Computed values

* uncovered (110) face of tungsten, surface W atom (bonded to 10 W, and to O of the adsorbate; level with the adsorbate-free surface's top heavy atom; one of 2 alike) beside reacted SOCl2 (split into S (on W), O (on W) and 2 × Cl (on W)), adsorbed at a surface density of 0.88 × 10¹⁴ per cm²: PBEsol ΔSCF on r2SCAN+rVV10 geometries (remark: its lab check passed, but had no case like this; other products may be lower) core-level W 4f7/2 binding energy (from the Fermi level, calibrated to one measured line) 31.33 eV, core-level W 4f7/2 binding-energy shift (relative to the substrate's own line) -0.06 eV